When As substituting for Sb in Sc2SbSe (P-6m2) (1 in 12) is calculated with r2SCAN meta-GGA, the ΔE_sub is -0.94 eV.
When substitutional Pb on the Sb site in monoclinic ScNa2SbTe4 (P2/m) (1 out of 4) is calculated with PET-OMat-S (machine-learned potential), the ΔE_sub is -0.35 eV.
We ran r²SCAN+rVV10 on substitutional As on the Se site (site 1 of 2) in trigonal WTa2Se2Te4 (P3m1) (1 out of 8) (remark: doubtful: the cells may differ in a second way, such as a distortion that only some of them made, so their differences needn't come from the stated change) and found that its ΔE_sub is 1.07 eV.
When Cu substituting for Co in Mn2FeCoN4 (I-4) (1 in 4) is calculated with DFT-LDA (remark: doubtful: it includes the strain energy of another functional's geometry), the ΔE_sub is 1.05 eV.
When substitutional Se on the Sn site in 2H-stannic sulfide (P-3m1) (1 out of 9) is calculated with HSE06 hybrid DFT (remark: doubtful: it includes the strain energy of another functional's geometry), the ΔE_sub is 2.77 eV.
When Hf substituting for Cr in L12 CrPt3 (Pm-3m) (1 in 8) is calculated with r2SCAN meta-GGA, the ΔE_sub is -3.32 eV.
When substitutional P on the Se site (next to 1 Rh and 2 Sb) in a sheet of RhSbSe4 (1 out of 24) is calculated with r2SCAN meta-GGA, the ΔE_sub is 1.50 eV.
We ran r2SCAN meta-GGA on substitutional Cr on the Sn site in chalcopyrite-type zinc tin antimonide (1 out of 8) (remark: doubtful) and found that its ΔE_sub is 1.19 eV.
We ran OFR2 on substitutional Bi on the Pb site in tetragonal Pb2Pt (I4/mcm) (1 out of 16) (remark: doubtful: it includes the strain energy of another functional's geometry) and found that its ΔE_sub is 0.04 eV.
When substitutional Cd on the In site (site 1 of 3) in trigonal Ga3In3As2Sb4 (P3m1) (1 out of 9) is calculated with MACE-MPA-0 (machine-learned potential), the ΔE_sub is 0.23 eV.
We ran r²SCAN+rVV10 on substitutional Au on the Ru site in tetragonal Ga2Ru2YB (P4/mmm) (1 out of 8) and found that its ΔE_sub is 1.86 eV.
We ran DFT (PBEsol) on Nb substituting for Ta in Ti3Ta2C4 (C2/m) (1 in 6) and found that its ΔE_sub is 0.11 eV.
We ran r2SCAN meta-GGA on substitutional P on the O site (site 2 of 4) in orthorhombic Ti3Ba4O10 (Fmm2) (1 out of 20) and found that its ΔE_sub is 5.46 eV.
When substitutional Ga on the Ge site in orthorhombic calcium metagermanate perovskite (1 out of 8) is calculated with HSE06 hybrid DFT (remark: doubtful: a missing or small moment may come from starting with too little spin, or none), the ΔE_sub is 2.14 eV.
We ran DFT-LDA on Ir substituting for In (site 2 of 2) in γ-InSe (R3m) (1 in 14) (remark: doubtful: it includes the strain energy of another functional's geometry) and found that its ΔE_sub is 3.13 eV.
We ran r²SCAN+D3(BJ) on substitutional I on the Te site in trigonal TaHfSe3Te (P3m1) (1 out of 4) and found that its ΔE_sub is -0.63 eV.